Computed values

Within DFT-HSE06, the neutral selenium vacancy (V_{Se}) in MnSe (manganese selenide) in I-4m2 (32-atom cell, Se-rich) (remark: doubtful: it includes the strain energy of another functional's geometry) is found to have an energy of formation of 2.6 eV.
Within DFT-r2SCAN, cadmium on the vanadium site (Cd_{V}) in rutile vanadium dioxide (1 in 8) (remark: doubtful: the average over energy may be far from the value at the Fermi level itself, and can even change the other way) is found to have a mean density of states in a window of roughly ±0.4 eV centred on EF of 0.232 states/eV per atom.
In7PAs4Sb2 in R3m was studied in HSE12s, where its computed E_gap (HOMO-LUMO) equals 0.000 eV.
In8AuPd15 in Cm was studied in DFT-HSE06, where its mean density of states in a window of roughly ±0.4 eV centred on EF equals 0.291 states/eV per atom.
Within DFT-r2SCAN, a neutral Ge-on-C antisite in Sc4InGeC2 in P-6m2 (32-atom cell) is found to have a mean density of states in a window of roughly ±0.4 eV centred on EF of 0.425 states/eV per atom.
Ga2NiRhLa in P4/nmm was studied in MACE-MPA-0 (machine-learned potential), where its Voigt–Reuss–Hill shear modulus equals 27.74 GPa, its Young's modulus E in the Hill approximation equals 75.16 GPa, its elastic constant C11 equals 134.1 GPa, its elastic constant C12 equals 46.59 GPa, its elastic constant C13 equals 72.62 GPa and its elastic constant C33 equals 126.8 GPa.
Boron on the silicon site (B_{Si}) (site 1 of 4) in Ge2Si2C in Imm2 (1 in 20) was studied in DFT-r2SCAN, where its mean density of states in a window of roughly ±0.4 eV centred on EF equals 0.091 states/eV per atom.
Within r2SCAN+D3(BJ)+SOC, 2H-niobium disulfide is found to have a mean density of states in a window of roughly ±0.4 eV centred on EF of 0.689 states/eV per atom.
The (100) surface of U2W in I4/mmm (5.1 Å film) was studied in PBEsol+D3(BJ), where its surface formation energy equals 3.7 J/m2.
VK2Br6 (001) in C2/m (11.8 Å film) was studied in vdW-DF2, where its ionization potential equals 5.7 eV.
Au9Ag3Pd2Mg2 in C2 was studied in EAM (force field), where its volume per atom equals 17 Å³ per atom.
Iodine on the selenium site (I_{Se}) (site 1 of 2) in Pt2TiS2Se4 in P-3m1 (1 in 16) was studied in r2SCAN+D3(BJ), where its cell parameter a equals 3.634 Å, its cell parameter along the c axis equals 16.67 Å, its mean dopant–neighbour distance over the 3 closest atoms equals 2.715 Å and its ΔV/V (per-atom volumes) equals 1.483 %.
Lead on the manganese site (Pb_{Mn}) in Mn2Sr2O5 in Pbam (1 in 8) was studied in SCAN+rVV10 (remark: not the ground state), where its total spin magnetic moment of the cell equals 27 Bohr magnetons and its maximum atom-resolved spin moment equals 3.595 Bohr magnetons.
Within DFT-r2SCAN, H substituting for F (4-fold site) in Na2ScAgF6 in R3 (1 in 24) is found to have an energy of substitution of 4.4 eV.
Within DFT-HSE06, the (10-10) surface of MgScGa in P-62m (12.0 Å film) (remark: doubtful: it includes the strain energy of another functional's geometry) is found to have a surface formation energy of 1.5 J/m2.
Within DFT-HSE06, BiMgBaH (100) in P4/nmm (9.4 Å film) is found to have an electron affinity of 2.0 eV.